DFT results

substitutional Al at a site 5.4 Å below the Cu(100) surface | RPBE on rescaled rev-vdW-DF2 geometries (remark: the same calculation in rev-vdW-DF2 missed its lab check on pure metals) | substitutional formation energy E_form (Al supplied by solid aluminum, Cu removed to solid copper): -0.69 eV
perovskite compound LaAlO3, (001) film at +2% biaxial strain, space group Imma, pseudocubic axes a ≤ b | PBEsol (remark: the same calculation in r2SCAN+rVV10 missed its lab check; r2SCAN+rVV10 missed a lab check of how strain shifts anatase's soft mode) | soft-mode frequency along the a axis: 144 cm-1 | b-axis soft-mode frequency: 144 cm-1 | c-axis soft-mode frequency: 169 cm-1 | relative weight of the soft mode in the phonon part of the permittivity (E ∥ a): 0.49 | relative contribution of the soft mode to the lattice dielectric constant along b: 0.49 | c-axis soft-mode contribution normalized to the c-axis ionic dielectric constant: 0.79
Nb-doped InGaZnO4 (R3m, 6.25% of Zn sites, 7.7×10²⁰ cm⁻³), layered Ga/Zn ordering, periodically repeated neutral impurities, r2SCAN lattice of the pure host crystal, spin-orbit coupling not included | r2SCAN (remark: not checked against measurements; dopant states pin the Fermi level, so the carrier count is an estimate) | atom-projected weight of Nb at the conduction band edge EC: 0.3 % | conduction-band-edge spin splitting ΔEc (minority − majority): 0.013 eV
O-deficient, Co-doped monoclinic ZrO2 (P21/c), 9.38% of cation sites holding Co and 4.69% of O sites empty for charge neutrality, zero pressure, one Zr29Co3O61 SQS | r2SCAN+rVV10 (remark: not checked against measurements) | total energy relative to the ferroelectric orthorhombic phase (Pca21): -35.7 meV per formula unit
bare Ir(111), C atom (bonded to 2 H, O and C; one of 4 alike) of intact adsorbed Si(OEt)4, coverage 0.98 per nm² | RPBE ΔSCF on r2SCAN+rVV10 geometries (remark: its lab check passed, but had no case like this) | C 1s binding energy (referenced to the Fermi level, calibrated to one measured line): 286.06 eV
Mo(CO)6 adsorbed on Mo/N-terminated β-Mo2N(001) | optB88-vdW//rev-vdW-DF2 (remark: the same calculation in rev-vdW-DF2 missed its lab check on binding energies) | free energy of adsorption with harmonic vibrational contributions at 200 °C and 10 Pa: -1.96 eV | free energy of adsorption with harmonic vibrational contributions at 300 °C and 10 Pa: -1.64 eV | free energy of adsorption with harmonic vibrational contributions at 400 °C and 10 Pa: -1.32 eV
isolated neutral Ta–Pt diatomic system, lowest state found, referenced to the free atoms | scalar-relativistic Hartree-Fock (remark: not checked against measurements) | E_int at R = 0.45 Å: 7514.8 eV | E_int at R = 0.5 Å: 5286.7 eV | E_int at R = 0.6 Å: 2665.7 eV | E_int at R = 0.7 Å: 1453.5 eV | E_int at R = 0.8 Å: 828.3 eV | E_int at R = 0.9 Å: 485.7 eV
β-Si3N4(0001) (6.0 NH2/nm², 6.0 NH/nm²) after uptake of 2.7 HF/nm², 1.50 nm² slab cell | rev-vdW-DF2//r2SCAN+rVV10 | vacuum level shift relative to the unmodified surface, referenced to the electrostatic potential deep in the slab: 0.49 eV
step in which adsorbed AlH(CH3)2 and adsorbed TiF4 react to give adsorbed AlH(CH3)2F and adsorbed TiF3 on Al-terminated Al3Ti(110) | rev-vdW-DF2 (remark: this method puts whole depositions too far uphill) | reaction energy for separately adsorbed reactants and products: 0.51 eV
gas-phase reaction SnBr4 → SnBr3 + Br | a collision-limit estimate on CCSD(T)//PBE0-D3(BJ) (remark: not checked against measurements) | log10 k∞ (s⁻¹), upper bound, 200 °C: -14.3 | log10 k∞ (s⁻¹), upper bound, 300 °C: -8.7 | log10 k∞ (s⁻¹), upper bound, 400 °C: -4.7
reaction Y(SH)3(g) + e⁻ → Y(SH)2⁺(g) + SH⁻(g) + e⁻ | r2SCAN-D4//ωB97X-D3(BJ) (remark: not checked against measurements) | minimum energy thermochemically required for the reaction at 0 K: 7.97 eV
a free-standing (011) film of 4 cation layers cut from polar orthorhombic (Pca21) HfO2, polar axis c, with 3 H2O taken up on each face and 1 × (H⁺ taken off on the positive face and H⁺ added on the negative face) per 37 Å² cell | r2SCAN+rVV10 (remark: not checked against measurements) | cation layer 1–2 spacing change vs. bulk (layer 1 at the positive polar face): -6.4 % | cation layer 2–3 spacing change vs. bulk (layer 1 at the positive polar face): 3.9 % | cation layer 3–4 spacing change vs. bulk (layer 1 at the positive polar face): -5.4 %
Al2O3 (R-3c, no. 167), corundum phase, [10-10] compression, transverse and shear stresses relaxed | r2SCAN | stored elastic energy at 0.8% strain in compression: 0.8 meV atom⁻¹ | stored elastic energy at 2% strain in compression: 4.8 meV atom⁻¹ | stored elastic energy at 4% strain in compression: 19.9 meV atom⁻¹ | stored elastic energy at 6% strain in compression: 46.5 meV atom⁻¹ | stored elastic energy at 8% strain in compression: 85.8 meV atom⁻¹ | stored elastic energy at 10% strain in compression: 139.0 meV atom⁻¹
the reaction Mo(PF3)* → Mo* + PF3* on Mo(110) | rev-vdW-DF2 (remark: this method puts whole depositions too far uphill) | reaction energy for separately adsorbed reactants and products: 0.26 eV
gas-phase dissociative electron attachment e⁻ + Mg(NEtMe)(OH) → Mg(NEtMe) + OH⁻ | PBE0-D3(BJ)//ωB97X-D3(BJ) (remark: not checked against measurements) | minimum energy thermochemically required for the reaction at 0 K: 2.87 eV
isolated neutral Rb–Hg diatomic system, lowest-energy state found, ratio of the interatomic potential to the unscreened nuclear repulsion | scalar-relativistic r2SCAN (remark: not checked against measurements) | φ(r = 1.4 Å): 0.00167 | φ(r = 1.5 Å): 0.00124 | φ(r = 1.6 Å): 0.000928 | φ(r = 1.8 Å): 0.000537 | φ(r = 2 Å): 0.000322 | φ(r = 2.2 Å): 0.000198
gas-phase dissociation NiF(dmap) → NiF + dmap, dmap: 1-dimethylamino-2-propoxo | B2GP-PLYP-D3(BJ)//ωB97X-D3(BJ) (remark: not checked against measurements) | BDE at 0 K: 4.39 eV
CH3NCHC(CH2)OH* on the Ni-terminated δ-Ni2Si(100) surface (axes b < a < c) | detailed balance with unit sticking on r2SCAN+rVV10//rev-vdW-DF2 (remark: the same calculation in rev-vdW-DF2 missed its lab check on binding energies) | log10 of the rate constant for desorption in s⁻¹ at 200 °C: -6.6 | log10 of the rate constant for desorption in s⁻¹ at 300 °C: -2.3 | log10 of the rate constant for desorption in s⁻¹ at 400 °C: 0.7
diamond cubic Si (Fd-3m, no. 227), carbon–carbon defect pair (C(Si)–C(i)), charge 0, spin 1, about D2d symmetry, nucleus: Si with 4 Si at 2.34 to 2.36 Å, 3.95 Å from the atom with the most spin, mean of 4 alike | PBEsol on HSE06 geometries | integrated spin magnetization in the atom's Voronoi volume: 0.002 electrons
amorphous indium-zinc oxide (1:3 In:Zn), O atom (bonded to 1 In and 3 Zn; 2.96 Å from the defect) at an O vacancy (charge +2; the missing O was bonded to 1 In and 3 Zn; nearest metals Zn at 1.7 Å, In at 2.0 Å, Zn at 2.6 Å, Zn at 3.1 Å and Zn at 3.2 Å) | HSE06 on r2SCAN geometries (remark: such values missed their lab check; a learned potential made the glass) | ¹⁷O QCC (C_Q): 3.04 MHz
SiHI* → SiI* + H* step on ruthenium/silicon-terminated CsCl-type RuSi(110) | optB88-vdW//rev-vdW-DF2 (remark: the same calculation in rev-vdW-DF2 missed its lab check) | transition-state energy relative to the adsorbed reactant: 0.42 eV
reaction CNH* → CN* + H* on Al/Ni-terminated NiAl(110) precovered with 6.4 CN per nm², slab cell with a surface area of 0.94 nm² | r2SCAN+rVV10//rev-vdW-DF2 (remark: the same calculation in rev-vdW-DF2 missed its lab check on clean surfaces' barriers; the layer rearranges into a higher form than its reference, and a lower one may exist) | transition-state energy relative to the adsorbed reactant: 1.59 eV | reverse barrier referenced to the products adsorbed separately: 1.30 eV | transition-state destabilization relative to the clean surface, both energies referenced to the gas (positive = less stable): 1.47 eV
α-quartz SiO2(0001) surface with 9.7 geminal OH groups per nm², etch step (*O)2SiF2 + Cl2(g) → (*O)SiClF2 + *OCl (Cl2 breaking the Si-O back bond), A_cell = 1.44 nm² | HSE06-D3(BJ)//r2SCAN+rVV10 (remark: r2SCAN+rVV10 missed its lab check on barriers; a ligand bridges two atoms, which the equation doesn't show; a lower path may exist) | energy barrier for the reverse reaction: 0.56 eV
Al3Zr (I4/mmm), antisite disorder, D023 structure, long-range order parameter 0.49, where 1 is ordered and 0 random | PBEsol (remark: a cell changed shape, which a film might not allow) | typical Zr–Zr nearest-neighbor distance: 3.01 Å | typical interatomic distance from zirconium to the closest aluminum atom: 2.82 Å | typical Al–Al nearest-neighbor distance: 2.77 Å